Calculated properties

| crystal | space group | theory | remark | result |
|---|---|---|---|---|
| Sc4TeSe5 | C2 | PBEsol | - | energy of mixing from Sc2Te3 and Sc2Se3 in the R-3c structure 13.71 meV/atom; hole mass (harmonic mean over directions) 0.313 m_e |
| Sc₄Te₅Se | C2 | SCAN | doubtful: it includes the strain energy of another functional's geometry | energy of mixing from Sc2Te3 and Sc2Se3 in the R-3c structure 13.65 meV/atom |